Calculated properties

With r2SCAN + spin-orbit coupling, we obtain for SnKCsF₆ [P312] a r2SCAN gap with the coupling of 6.49 eV.